Simulation summary

Formula & Space group & Theory & Remark & Energy of mixing from CuSbSeTe and CuSbSTe in the R-3m structure [meV/atom] \\
\hline
Cu4Sb4SeS3Te4 & Pm & HSEsol & doubtful: it includes the strain energy of another functional's geometry & 0.364 \\
Cu₂Sb₂SeSTe₂ & P2/m & rev-vdW-DF2 & - & -0.012 \\